Computed values

Q: What does HSE06 give for GaCoRuZr (space group F-43m, #216)?
A: The longitudinal acoustic velocity (polycrystalline average) is 6.200 km/s, the v<sub>t</sub> (polycrystal) is 3.538 km/s and the Debye temperature derived from elastic moduli is 481.3 K.

Task: estimate the PBEsol result for MoTiN (space group Pmn2<sub>1</sub>, #31).
Answer: longitudinal acoustic velocity (polycrystalline average) 7.909 km/s, v<sub>t</sub> (polycrystal) 4.434 km/s and Debye temperature derived from elastic moduli 645.8 K

Q: What does PBEsol give for V<sub>2</sub>Ta<sub>4</sub>N<sub>3</sub> (space group C2/m, #12)?
A: The longitudinal acoustic velocity (polycrystalline average) is 6.096 km/s, the v<sub>t</sub> (polycrystal) is 3.337 km/s and the Debye temperature derived from elastic moduli is 481.6 K.

Q: What does PBEsol give for In3Ga5Sb8 (space group I-4m2)?
A: The longitudinal acoustic velocity (polycrystalline average) is 3.761 km/s, the v<sub>t</sub> (polycrystal) is 2.071 km/s and the Debye temperature derived from elastic moduli is 219.2 K.

Task: estimate the PBEsol result for ordered Hf<sub>1.5</sub>Zr<sub>0.5</sub>ZnIn (space group I4mm, #107).
Answer: longitudinal acoustic velocity (polycrystalline average) 4.108 km/s, v<sub>t</sub> (polycrystal) 2.199 km/s and Debye temperature derived from elastic moduli 273.3 K

Q: What does MACE-MPA-0 (machine-learned potential) give for MgAl3O (space group Pm-3m) (remark: doubtful: the cell is unstable against strain in DFT)?
A: The longitudinal acoustic velocity (polycrystalline average) is 9.769 km/s, the v<sub>t</sub> (polycrystal) is 2.150 km/s and the Debye temperature derived from elastic moduli is 297.2 K.

Task: estimate the r²SCAN result for ordered In<sub>0.2</sub>Ga<sub>0.2</sub>Al<sub>0.6</sub>As (space group Imm2, #44).
Answer: longitudinal acoustic velocity (polycrystalline average) 5.341 km/s, v<sub>t</sub> (polycrystal) 3.056 km/s and Debye temperature derived from elastic moduli 351.0 K

Task: estimate the MACE-MPA-0 (machine-learned potential) result for TiAu3 (space group Pm-3m).
Answer: longitudinal acoustic velocity (polycrystalline average) 3.299 km/s, v<sub>t</sub> (polycrystal) 1.218 km/s and Debye temperature derived from elastic moduli 157.8 K